Simulation summary

[GGA-PBEsol] Ga₂AlPSb₂ in P1, neutral antisite Al on the Ga sublattice (site 3 of 4), pure-element reservoirs, 36-atom supercell: defect formation enthalpy ΔHf = -0.18 eV
[GGA-PBEsol] Sc4SbTe3 in I4/mmm, neutral Sc interstitial, 32-atom cell, from the pure elements: defect formation enthalpy ΔHf = 3.14 eV
[r²SCAN] LaZnSi in P63/mmc, neutral La vacancy (site 2 of 2), 36-atom cell, from the pure elements: defect formation enthalpy ΔHf = 4.22 eV
[GGA-PBEsol] Ca₄Cu in P-1, neutral missing Ca atom (7-fold site), Cu-rich limit, 30-atom supercell (remark: doubtful: a label or description may not fit the structure that was computed): defect formation enthalpy ΔHf = 1.19 eV
[r²SCAN] Tl₂Se₂O₅ in P1, neutral missing O atom (site 2 of 5), pure-element reservoirs, 27-atom supercell: defect formation enthalpy ΔHf = 1.85 eV
[r²SCAN] InGa₅P₃As₃ in Pmm2, neutral missing Ga atom (next to 3 As and 1 P), pure-element reservoirs, 24-atom supercell (remark: doubtful): defect formation enthalpy ΔHf = 3.94 eV
[MS-B86bl] YScGa₂N₄ in P2/m, neutral missing Sc atom, pure-element reservoirs, 32-atom supercell (remark: doubtful: it includes the strain energy of another functional's geometry): defect formation enthalpy ΔHf = 8.35 eV
[SCAN+rVV10] Y₂ScGaN in P4/mmm, neutral missing Ga atom, pure-element reservoirs, 30-atom supercell (remark: doubtful: it includes the strain energy of another functional's geometry): defect formation enthalpy ΔHf = 3.48 eV
[AM05] NaCaYF₆ in P3, neutral H interstitial, pure-element reservoirs, 27-atom supercell (remark: doubtful: it includes the strain energy of another functional's geometry): defect formation enthalpy ΔHf = 2.99 eV
[DFT-LDA] MgCd5S2Se4 in R3, neutral Cd vacancy (next to 4 Se), 24-atom cell, from the pure elements (remark: doubtful: it includes the strain energy of another functional's geometry): defect formation enthalpy ΔHf = 3.73 eV
[GGA-PBEsol] Ti₂CdC MAX phase, neutral O interstitial, pure-element reservoirs, 32-atom supercell: defect formation enthalpy ΔHf = -3.41 eV
[SevenNet-0 (machine-learned potential)] MgScNi₄ in F-43m, neutral missing Ni atom, pure-element reservoirs, 24-atom supercell: defect formation enthalpy ΔHf = 1.40 eV
[GGA-PBEsol] NpNi₂Si₂ in I4/mmm, neutral C interstitial, pure-element reservoirs, 40-atom supercell: defect formation enthalpy ΔHf = 1.22 eV
[PET-OMat-S (machine-learned potential)] Nb2WSe2Te4 in P3m1, neutral W-on-Te antisite (site 3 of 4), 36-atom cell, from the pure elements (remark: doubtful: it includes the strain energy of another functional's geometry): defect formation enthalpy ΔHf = 3.68 eV
[WC] ordered Sn₀.₅Si₀.₂₅Ge₀.₂₅O₂ in C2, neutral antisite Ge on the Sn sublattice, pure-element reservoirs, 24-atom supercell (remark: doubtful: it includes the strain energy of another functional's geometry): defect formation enthalpy ΔHf = -0.69 eV
[r²SCAN] Fe₇Rh in Im-3m, neutral missing Fe atom (next to 8 Fe), Rh-rich limit, 32-atom supercell: defect formation enthalpy ΔHf = 1.82 eV
[GGA-PBEsol] CrAl2 in Cmcm, neutral Cr vacancy, 48-atom cell, Cr-rich: defect formation enthalpy ΔHf = 0.99 eV
[GGA-PBEsol] Cd₂HgSeTe₂ in P3m1, neutral H interstitial, pure-element reservoirs, 36-atom supercell (remark: doubtful): defect formation enthalpy ΔHf = 1.26 eV
[GGA-PBEsol] KAgCO₃ in Pcca, neutral missing C atom, pure-element reservoirs, 24-atom supercell: defect formation enthalpy ΔHf = 7.87 eV
[r2SCAN+D4+SOC] Ga8Te4SeS3 in Pm, neutral H interstitial, 32-atom cell, from the pure elements (remark: doubtful: it includes the strain energy of another functional's geometry): defect formation enthalpy ΔHf = 1.39 eV
[vdW-DF3-opt2] SnSi₃C in C2/m, neutral missing Si atom (next to 1 C), pure-element reservoirs, 30-atom supercell (remark: doubtful: it includes the strain energy of another functional's geometry): defect formation enthalpy ΔHf = -1.59 eV
[HSE] Cd₅ZnSeTe₅ in Cm, neutral Cu interstitial, pure-element reservoirs, 36-atom supercell (remark: doubtful: it includes the strain energy of another functional's geometry): defect formation enthalpy ΔHf = 1.74 eV
[HSE] GaAl₂N₃ in C2/m, neutral missing N atom (site 1 of 4), pure-element reservoirs, 48-atom supercell: defect formation enthalpy ΔHf = 5.17 eV
[r2SCAN+D3(BJ)] HfNbO₄ in P-42₁m, neutral missing Nb atom, pure-element reservoirs, 24-atom supercell (remark: doubtful: it includes the strain energy of another functional's geometry): defect formation enthalpy ΔHf = 4.53 eV
[BEEF-vdW] MnAl₅ in P-62m, neutral O interstitial, Mn-rich limit, 36-atom supercell (remark: doubtful: it includes the strain energy of another functional's geometry): defect formation enthalpy ΔHf = -2.02 eV
[r²SCAN] Hf₂ZrC₃ in P-3m1, neutral missing C atom (site 3 of 4), pure-element reservoirs, 36-atom supercell: defect formation enthalpy ΔHf = 1.29 eV
[optB88-vdW] LaRh₆Se₈ in R-3, neutral antisite Se on the Rh sublattice, pure-element reservoirs, 30-atom supercell (remark: doubtful: it includes the strain energy of another functional's geometry): defect formation enthalpy ΔHf = 1.52 eV
[DFT-LDA] ordered In₀.₅Ga₁.₅Se₂Te in Cm, neutral missing Te atom (next to 1 Ga and 2 In), pure-element reservoirs, 30-atom supercell (remark: doubtful: it includes the strain energy of another functional's geometry): defect formation enthalpy ΔHf = 1.80 eV
[GAM] CaYZn₄ in Immm, neutral native Y interstitial, pure-element reservoirs, 24-atom supercell (remark: doubtful: it includes the strain energy of another functional's geometry): defect formation enthalpy ΔHf = 2.28 eV
[SevenNet-0+D3(BJ) (machine-learned potential)] ordered W₀.₂₅Mo₀.₇₅SSe in P-6m2, neutral antisite Se on the Mo sublattice (next to 6 S), pure-element reservoirs, 36-atom supercell (remark: doubtful): defect formation enthalpy ΔHf = 4.26 eV
[DFT-LDA] ordered Mg₁.₅Cd₀.₅SnO₃ in Pm, neutral missing O atom (site 4 of 6), pure-element reservoirs, 24-atom supercell (remark: doubtful: it includes the strain energy of another functional's geometry): defect formation enthalpy ΔHf = 5.34 eV
[r2SCAN+rVV10] CoMoP₂ in P6₃/mmc, neutral missing Co atom, pure-element reservoirs, 32-atom supercell: defect formation enthalpy ΔHf = 1.00 eV